half-Heusler SnAuMg
functional: DFT-r2SCAN
contrast of the reflectance between polarisations at 633 nm: 0 points

HgCs2SbBr6 in No. 225, wavelength: 633, thickness: 10
functional: r2SCAN+rVV10
contrast of the reflectance between polarisations at 633 nm: 0 points

SnHo3N in No. 221, wavelength: 633, thickness: 10
functional: DFT-PBEsol
contrast of the reflectance between polarisations at 633 nm: 0 points
redness a* less yellowness b*: 1.0